{"formula": "SnVTe₄", "sg": "P2/m", "case": "at the lattice parameters of VPtTe₄", "xc": "rVV10", "average nearest-neighbor distance ⟨d_NN⟩ [Å]": 2.745, "mean distance between the tin site and the 6 closest atoms [Å]": 2.953}